According to PET-OMAD-S (machine-learned potential), B6PN5 [P31m] has an energy of formation of -0.89 eV per atom.
At the DFT (r2SCAN) level, PdPt₂Te₃ [Cmc2₁] (remark: doubtful: it includes the strain energy of another functional's geometry) shows an energy of formation of -0.26 eV per atom.
According to DFT (LDA), InBSb₂ [P3m1] has an energy of formation of 0.44 eV per atom.
According to SevenNet-0 (machine-learned potential), Zr₂VC [P6₃/mmc] has an energy of formation of -0.16 eV per atom.
According to PBE+D3(BJ), Pt₃Se₂Te₄ [C2/m] (C2/m-ordered, unlike-pair fraction 39%) has an energy of formation of -0.36 eV per atom.
According to DFT (r2SCAN), MoNi₂Cu [P-6m2] (remark: doubtful: it includes the strain energy of another functional's geometry) has an energy of formation of 0.16 eV per atom.
According to DFT (LDA), CuMgS₂ [P-4m2] has an energy of formation of -0.82 eV per atom.
According to DFT-PBE, Cd₆S₅Se [Cm] (remark: doubtful: it includes the strain energy of another functional's geometry) has an energy of formation of -0.64 eV per atom.
At the rVV10 level, GeGa₂Te₄ [R3m] shows an energy of formation of -0.15 eV per atom.
At the r²SCAN+D3(BJ)-ATM level, Mg₄Se₃S₅ [P1] (remark: doubtful: it includes the strain energy of another functional's geometry) shows an energy of formation of -1.00 eV per atom.
According to DFT-PBE, Hg₃SSe₂ [I-4m2] has an energy of formation of -0.20 eV per atom.
According to PW91, Sr2ZrHfO6 [I4/m] (remark: doubtful: it includes the strain energy of another functional's geometry) has an energy of formation of -3.50 eV per atom.
According to DFT-PBE, W₂Re₂S₇Se [P3m1] (remark: doubtful: it includes the strain energy of another functional's geometry) has an energy of formation of -0.52 eV per atom.
According to PET-MAD-S 1.6 (machine-learned potential), Pt2SeTe3 [Pm] has an energy of formation of -0.45 eV per atom.
At the SevenNet-l3i5 (machine-learned potential) level, cubic BaZrO3 [Pm-3m] shows an energy of formation of -3.23 eV per atom. In the lab, it shows a formation enthalpy of -1779.5 kJ/mol (298 K).
At the PET-MAD-S 1.6 (machine-learned potential) level, LaYPt₄Sn₄ [P4mm] shows an energy of formation of -0.90 eV per atom.